Computed values

| formula | case | method | remark | result |
|---|---|---|---|---|
| beta-Si₃N₄ | iridium interstitial (Irᵢ), charge state -1 | r2SCAN meta-GGA | - | Bader partial charge q on one nitrogen atom lying 2.2 Å from the defect center -2.16 e; Bader partial charge q on one nitrogen atom lying 2.3 Å from the defect center -2.20 e; Bader partial charge q on one silicon atom lying 2.3 Å from the defect center 3.01 e; 2-atom average of the Si net atomic charge (Bader) at 2.5 Å from the defect center 2.99 e; Bader partial charge q on one silicon atom lying 2.7 Å from the defect center 3.06 e; 2-atom average of the N net atomic charge (Bader) at 2.8 Å from the defect center -2.27 e |
| dehydrated amorphous SiO₂ surface exposing strained silicon atoms and bearing 1.4 free OH groups per square nanometer | N atom (in C6H16HfN2; bonded to 2 C and Hf) of reacted Hf(NEtMe)4 (split into C6H16HfN2 (on O and Si) and 2 × C3H8N (on Si)), adsorption density 0.69 nm⁻² | r²SCAN on r²SCAN+rVV10 geometries | one small patch, and a learned potential made the glass; the surface is metastable, as it has a lower form; other products may be lower | Bader charge on N in the ground state -1.33 e; net Bader charge of the core-ionized nitrogen atom, core-hole charge included -1.21 e; number of electrons gained by the adsorbate on core-hole formation from Bader analysis, which overestimates the charge transfer 0.21 |